Formula, Symmetry, System, Theory, Remark, Result
Co3AlS4, I-42m, -, BLYP, doubtful: it includes the strain energy of another functional's geometry, ΔHf -0.58 eV atom⁻¹
intermetallic Sc₃Ir₂Cd₃, No. 189, -, hybrid DFT (HSE06), -, ΔHf -0.67 eV atom⁻¹
GdBi₂O₄Cl, No. 123, "ε_biax = -3% in the (001) plane, all other strains zero", AM05+U, -, maximum spin magnetic moment on a single atom 6.856 μ_B
2H-NbSe2, P63/mmc, -, r2SCAN+D3(BJ), -, mean nearest-neighbour (NN) spacing 2.597 Å; shortest interatomic distance involving Nb 2.597 Å
ferruccite (NaBF4), Cmcm, +1.2% uniaxial strain along [001], DFT (PBEsol), -, calculated lowest direct band-gap energy E_dir 8.207 eV
intermetallic NbMoIr₂Co₄, No. 65, -, DFT (PBEsol), -, magnetization M 0.03 μB per atom
silver rubidium tin oxide AgRbSn₂O₃, No. 166, -, DFT (PBEsol), -, strong optical absorption onset E_onset at 10 μm⁻¹ 1.941 eV; optical reflectivity at a wavelength of 589 nm 30.15 %; n(589 nm) 3.268; k at 589 nm 0.706; n(193 nm) 1.706; k at 193 nm 1.040
ZrSiSe4, I41/amd, -, SevenNet-0 (machine-learned potential), -, lowest ω_opt(Γ) (< 0 if imaginary) -33.97 cm⁻¹